DFT results

## fivefold-coordinated site on ScF3(100), ligand transfer F* + HCOOH → HCOO* + HF, which hands HCOO to a top Sc atom (originally bonded to 5 F), in-plane supercell area: 1.62 nm2
r²SCAN+rVV10 results
remark: the product has a lower form
d(O–Sc) of the new bond in the product: 2.15 Å